{"formula": "monoclinic RbK₂CuS₂", "sg": "C2/c", "xc": "r²SCAN+rVV10", "principal EFG component V_zz at Cu [10²¹ V/m²]": -11.31, "η_Q(Cu)": 0.02, "⁶³Cu nuclear quadrupole resonance frequency [MHz]": 30.08, "C_Q(⁶³Cu) [MHz]": 60.16}
{"formula": "hexagonal TiCuSn", "sg": "P6₃mc", "case": "element: Cu", "xc": "r²SCAN+rVV10", "principal EFG component V_zz at Cu [10²¹ V/m²]": -0.57, "η_Q(Cu)": 0.00, "C_Q(⁶³Cu) [MHz]": 3.02, "⁶³Cu nuclear quadrupole resonance frequency [MHz]": 1.51}
{"formula": "orthorhombic Cs₂CuP", "sg": "Cmcm", "case": "element: Cu", "xc": "DFT-r2SCAN", "principal EFG component V_zz at Cu [10²¹ V/m²]": -10.76, "η_Q(Cu)": 0.16, "C_Q(⁶³Cu) [MHz]": 57.25, "⁶³Cu nuclear quadrupole resonance frequency [MHz]": 28.75}